Computed values

polar orthorhombic (Pca21) Hf0.5Zr0.5O2 with La on 6.25% of the cation sites and compensating vacancies on 1.56% of the O sites ((111) film at +1% biaxial strain, one quasi-random Hf15Zr15La2O63 cell, uniform polarization reversal through the tetragonal structure) was studied in r2SCAN+rVV10 (remark: not checked against measurements; the tetragonal structure is no minimum here, so the path may pass by others), where its switching barrier equals 59.8 meV per formula unit, its energy of the reversed state relative to the start, with the dopants left in place equals 39.7 meV per formula unit, its spontaneous polarization (half the charge switched along c) equals 45.2 μC/cm² and its spontaneous polarization (normal to the film) equals 26.0 μC/cm².
polar orthorhombic (Pca21) HfO2 with Fe on 18.8% of the cation sites and compensating vacancies on 4.69% of the O sites (σ = 0, one Hf26Fe6O61 SQS supercell, coherent polarization reversal with polar/spacer layer exchange) was studied in HSE06 on r2SCAN+rVV10 geometries (remark: not checked against measurements; an electronic state is unsure), where its switching barrier equals 23.1 meV per formula unit.
wurtzite ZnO with Mg on 33.3% of the cation sites ((0001) film at -2% biaxial strain, one quasi-random Zn32Mg16O48 cell, uniform polarization reversal through the layered hexagonal structure) was studied in DFT-PBEsol (remark: not checked against measurements), where its switching barrier equals 302.9 meV per formula unit and its energy of the reversed state relative to the start, with the dopants left in place equals -0.1 meV per formula unit.
polar orthorhombic (Pca21) Hf0.5Zr0.5O2 with Ga on 6.25% of the cation sites and compensating vacancies on 1.56% of the O sites ((001) film with εxx = εyy = +1% in the film plane, one Hf15Zr15Ga2O63 SQS supercell, all polar units switched together via the tetragonal phase) was studied in DFT-PBEsol (remark: not checked against measurements; the tetragonal structure is distorted), where its switching barrier equals 39.3 meV per formula unit, its energy of the reversed state relative to the start, with the dopants left in place equals 29.9 meV per formula unit and its spontaneous polarization (half the charge switched along c) equals 42.2 μC/cm².
polar orthorhombic (Pca21) Hf0.5Zr0.5O2 with La on 3.12% of the cation sites, Sc on 3.12% of the cation sites and compensating vacancies on 1.56% of the O sites (stress-free, one quasi-random Hf15Zr15LaScO63 cell, uniform polarization reversal with oxygen crossing the cation planes, through Pbcm) was studied in DFT (LDA) (remark: not checked against measurements), where its switching barrier equals 142.1 meV per formula unit, its energy of the reversed state relative to the start, with the dopants left in place equals -1.3 meV per formula unit and its spontaneous polarization (half the charge switched along c) equals 65.8 μC/cm².
Within r2SCAN+rVV10, wurtzite Al0.75Sc0.25N with 16.7% Y on the cation sublattice (zero stress, single Al28Sc12Y8N48 SQS, lowest-energy unconstrained switching path found, 48 f.u. reversed) (remark: not checked against measurements) is found to have a switching barrier of 46.4 meV per formula unit.
Within DFT-r2SCAN, polar orthorhombic (Pca21) HfO2 with Sr on 3.12% of the cation sites and compensating vacancies on 1.56% of the O sites ((001) film, +1% biaxial strain, Hf31SrO63 SQS cell, homogeneous polarization switching via Pbcm with O crossing the cation planes) (remark: not checked against measurements) is found to have a switching barrier of 178.7 meV per formula unit, an energy of the reversed state relative to the start, with the dopants left in place of -0.1 meV per formula unit and a spontaneous polarization (half the charge switched along c) of 68.6 μC/cm².
Within HSE06 on r2SCAN+rVV10 geometries, Be,O-codoped wurtzite GaN with 2.08% of the cation sites occupied by Be and 2.08% of the anion sites by O (stress-free, single Ga47BeN47O special quasirandom structure, collective polarization reversal through the hexagonal-BN-like intermediate) (remark: not checked against measurements) is found to have a switching barrier of 477.4 meV per formula unit.
Within DFT-PBEsol, wurtzite GaN with 33.3% In on the cation sublattice (stress-free, single Ga32In16N48 special quasirandom structure, collective polarization reversal through the hexagonal-BN-like intermediate) (remark: not checked against measurements) is found to have a switching barrier of 405.6 meV per formula unit, an energy of the reversed state relative to the start, with the dopants left in place of 0.1 meV per formula unit and a spontaneous polarization (half the charge switched along c) of 123.9 μC/cm².
wurtzite Al0.75Sc0.25N with In on 16.7% of the cation sites (stress-free, one quasi-random Al28Sc12In8N48 cell, lowest unconstrained path found for polarization reversal in 48 formula units) was studied in r2SCAN+rVV10 (remark: not checked against measurements), where its switching barrier equals 76.7 meV per formula unit.
polar orthorhombic (Pca21) ZrO2 with In on 6.25% of the cation sites and compensating vacancies on 1.56% of the O sites (unstressed, one Zr30In2O63 SQS, uniform polarization inversion, polar → tetragonal → reversed polar) was studied in DFT (LDA) (remark: not checked against measurements), where its switching barrier equals 26.4 meV per formula unit, its energy of the reversed state relative to the start, with the dopants left in place equals 1.3 meV per formula unit and its spontaneous polarization (half the charge switched along c) equals 51.9 μC/cm².
polar orthorhombic (Pca21) Hf0.5Zr0.5O2 with Y on 6.25% of the cation sites, Ti on 3.12% of the cation sites and compensating vacancies on 1.56% of the O sites (stress-free, one quasi-random Zr15Hf14Y2TiO63 cell, uniform polarization reversal with the polar and spacer layers swapping roles) was studied in DFT-PBEsol (remark: not checked against measurements), where its switching barrier equals 32.3 meV per formula unit, its energy of the reversed state relative to the start, with the dopants left in place equals 8.8 meV per formula unit and its spontaneous polarization (half the charge switched along c) equals 48.8 μC/cm².
O-doped wurtzite GaN with O on 6.25% of anion sites and charge-compensating vacancies on 2.08% of cation sites (stress: 0, cell: Ga47N45O3, polarization reversal path: lowest found without constraints, formula units switched: 48) was studied in DFT-r2SCAN (remark: not checked against measurements), where its switching barrier equals 106.4 meV per formula unit.
wurtzite Al0.75Sc0.25N with La on 8.33% of the cation sites ((0001) film at +1% biaxial strain, one quasi-random Al32Sc12La4N48 cell, uniform polarization reversal through the layered hexagonal structure) was studied in r2SCAN+rVV10 (remark: not checked against measurements), where its switching barrier equals 282.7 meV per formula unit, its energy of the reversed state relative to the start, with the dopants left in place equals 24.2 meV per formula unit and its spontaneous polarization (half the charge switched along c) equals 105.0 μC/cm².
polar orthorhombic (Pca21) Hf0.5Zr0.5O2 with Al on 6.25% of the cation sites and compensating vacancies on 1.56% of the O sites ((001) film with εxx = εyy = -2% in the film plane, one Hf15Zr15Al2O63 SQS supercell, all polar units switched together via the tetragonal phase) was studied in DFT (LDA) (remark: not checked against measurements), where its switching barrier equals 56.6 meV per formula unit, its energy of the reversed state relative to the start, with the dopants left in place equals 42.9 meV per formula unit and its spontaneous polarization (half the charge switched along c) equals 53.1 μC/cm².
Within HSE06 on r2SCAN+rVV10 geometries, polar orthorhombic (Pca21) ZrO2 with Ge on 6.25% of the cation sites (uniform switching with polar-spacer interchange, (001) film, ε_biax = 0%, one quasirandom Zr30Ge2O64 cell) (remark: not checked against measurements) is found to have a switching barrier of 14.9 meV per formula unit.
wurtzite AlN with Ca on 8.33% of the cation sites and Si on 8.33% of the cation sites ((0001) film at -1% biaxial strain, one quasi-random Al40Ca4Si4N48 cell, lowest unconstrained path found for polarization reversal in 48 formula units) was studied in DFT (LDA) (remark: not checked against measurements), where its switching barrier equals 82.6 meV per formula unit.
wurtzite AlN with Nd on 25% of the cation sites (stress-free, one quasi-random Al36Nd12N48 cell, lowest unconstrained path found for polarization reversal in 48 formula units) was studied in DFT-r2SCAN (remark: not checked against measurements), where its switching barrier equals 54.5 meV per formula unit.
Within HSE06 on r2SCAN+rVV10 geometries, wurtzite ZnO with 25% Mg on the cation sublattice (stress-free, single Zn36Mg12O48 special quasirandom structure, collective polarization reversal through the hexagonal-BN-like intermediate) (remark: not checked against measurements) is found to have a switching barrier of 84.4 meV per formula unit.
Within HSE06 on r2SCAN+rVV10 geometries, wurtzite AlN with Zn on 25% of the cation sites and Hf on 25% of the cation sites (stress-free, one quasi-random Al24Zn12Hf12N48 cell, lowest unconstrained path found for polarization reversal in 48 formula units) (remark: not checked against measurements) is found to have a switching barrier of 59.3 meV per formula unit.
wurtzite AlN with 8.33% La on the cation sublattice ((0001) epitaxial film, -3% biaxial strain, alloy modeled by one Al44La4N48 SQS, polarization reversal of 48 formula units along the lowest path found without constraints) was studied in DFT (LDA) (remark: not checked against measurements), where its switching barrier equals 64.6 meV per formula unit.
Within DFT-r2SCAN, wurtzite ZnO with 50% Mg on the cation sublattice (stress-free, single Zn24Mg24O48 special quasirandom structure, collective polarization reversal through the hexagonal-BN-like intermediate) (remark: not checked against measurements) is found to have a switching barrier of 37.6 meV per formula unit and an energy of the reversed state relative to the start, with the dopants left in place of 0.0 meV per formula unit.
Within r2SCAN+rVV10, polar orthorhombic (Pca21) HfO2 with Zr on 50% of the cation sites (unstressed, one Hf16Zr16O64 SQS, uniform polarization inversion, polar → tetragonal → reversed polar) (remark: not checked against measurements) is found to have a switching barrier of 62.2 meV per formula unit, an energy of the reversed state relative to the start, with the dopants left in place of -0.1 meV per formula unit and a spontaneous polarization (half the charge switched along c) of 53.8 μC/cm².
Within r2SCAN+rVV10, polar orthorhombic (Pca21) Hf0.5Zr0.5O2 with Gd on 12.5% of the cation sites and Nb on 12.5% of the cation sites (stress-free, one quasi-random Hf12Zr12Gd4Nb4O64 cell, uniform polarization reversal through the tetragonal structure) (remark: not checked against measurements) is found to have a switching barrier of 28.1 meV per formula unit, an energy of the reversed state relative to the start, with the dopants left in place of -5.7 meV per formula unit and a spontaneous polarization (half the charge switched along c) of 52.6 μC/cm².